Computed values

crystal  system  theory  remark  result
Te-doped t-Hf0.5Zr0.5O2 (P42/nmc, 12.5% Te on cation sites)  fully relaxed Hf14Zr14Te4O64 supercell, one special quasi-random structure  HSE06  the same calculation in r2SCAN+rVV10 missed its lab check; the tetragonal cell is distorted, and is tetragonal only on average; the cell is held, and may deform if free; functionals disagree widely  mean static relative permittivity at constant strain 28.2; minimum principal static dielectric constant (clamped, constant strain) 21.5; intermediate principal component of the static permittivity tensor (clamped) 27.6; ε_max^S (static, largest principal value) 35.4
hydroxylated monoclinic ZrO2 (001) slab, 7.5 bridging OH per nm²  etch step *Zr + *OH + HF(g) → *Zr-F + H2O(g) (HF turning OH into H2O), 1.07 nm² slab cell  r2SCAN+rVV10  -  TS Bader partial charge on the reacting O atom -1.33 e; TS Bader partial charge on the reacting F atom -0.78 e; TS Bader partial charge on the reacting H atom 0.69 e
In-Ga-O in the amorphous phase (In:Ga at. ratio 1:1)  In atom (with a share of the trapped electrons; neighbours O at 2.20, 2.21, 2.24, 2.40 and 2.54 Å; nearest metal Ga at 2.70 Å; 1.65 Å from the defect) at an O vacancy (charge 0; the missing O was bonded to 1 In and 2 Ga; nearest metals Ga at 1.6 Å, In at 1.6 Å, Ga at 2.7 Å, Ga at 3.0 Å and In at 3.2 Å)  r2SCAN ΔSCF  not checked against measurements; a learned potential made the glass  XPS chemical shift ΔE_b of the In 3d level relative to its mean in the defect-free film -0.42 eV
cyclo[CH(SiI3)CHCHCHCH] on Si-terminated tetragonal MoSi2(112)  -  detailed balance with unit sticking on optB88-vdW//rev-vdW-DF2  the same calculation in rev-vdW-DF2 missed its lab check on binding energies  lg(k_des/s⁻¹) at T = 200 °C -3.2; lg(k_des/s⁻¹) at T = 300 °C 0.8; lg(k_des/s⁻¹) at T = 400 °C 3.6